Computed values

Q: What does PBEsol give for FePdAgIn [F-43m] (at 4 GPa)?
A: The magnetic moment is 0.78 μB per atom.

Q: What does LAK give for Rb2Ge2Cl3I3 [Pmmm] (remark: doubtful: it includes the strain energy of another functional's geometry)?
A: The formation energy is -1.21 eV per atom.

Task: estimate the LDA result for CuScPCl [R3m, #160] (on the lattice of CuScAsCl) (remark: doubtful).
Answer: density of states within about 0.2 eV of the Fermi level 0.899 states/eV per atom

Task: estimate the PBEsol result for GaAlP2 [P-4m2, #115] (-0.8% biaxial strain in the (100) plane).
Answer: lowest optical phonon at the zone centre (negative if imaginary) 114.2 cm⁻¹, mean electronic relative permittivity 9.432 and long-wavelength refractive index (mean over directions) 3.071

Q: What does LDA give for ZnAuAlO4 [R3m, #160]?
A: The volume is 11.0 Å³ per atom.

Q: What does PBEsol give for NbIrAl2 [I-4m2]?
A: The density of states within about 0.2 eV of the Fermi level is 0.643 states/eV per atom and the mean Fermi velocity is 3.213 10⁵ m/s.

Q: What does HSE06 give for PbZrS3 [Pnma, #62] (-3.6% biaxial strain in the (010) plane)?
A: The computed smallest direct gap is 2.025 eV.

Task: estimate the revPBE result for LiAu2H6 [P321, #150] (remark: doubtful: it includes the strain energy of another functional's geometry).
Answer: formation energy 0.21 eV per atom

Q: What does PBEsol give for Mg3SeTe2 [Imm2] (+2.25% biaxial strain in the (010) plane, other dimensions held) (remark: without LO-TO splitting)?
A: The highest zone-center phonon is 267 cm⁻¹.

Task: estimate the r2SCAN result for BaSr2Ge3O9 [P4/mmm].
Answer: density 6.560 g/cm³, mean distance to the nearest neighbour 2.072 Å, lattice constant a 3.847 Å, lattice constant c 11.54 Å and mean distance from the Ge site to its 6 nearest neighbours 1.923 Å

Q: What does PET-MAD-S 1.6 (machine-learned potential) give for InScAl4N6 [P3m1, #156] (remark: without LO-TO splitting)?
A: The highest zone-center phonon is 841 cm⁻¹.

Q: What does Stillinger-Weber (force field) give for HgCdSTe [R3m, #160] (+1.5% biaxial strain in the (10-10) plane)?
A: The volume is 29.4 Å³ per atom.

Q: What does PET-OMat-S (machine-learned potential) give for Sc2InAlN4 [Pmmm, #47] (-1.5% biaxial strain in the (001) plane)?
A: The energy relative to the unstrained cell is 6.917 meV/atom and the mean in-plane stress, positive in tension is -6.741 GPa.

Q: What does MS2 give for L10 AuAg [P4/mmm, #123]?
A: The computed band gap is 0.00 eV.

Task: estimate the PET-MAD-S 1.6 (machine-learned potential) result for MgSnO2 [Pmm2, #25].
Answer: energy relative to the Imma order 7.558 meV/atom

Task: estimate the PBEsol result for a two-dimensional structure of NbSSe (remark: doubtful).
Answer: work function 5.68 eV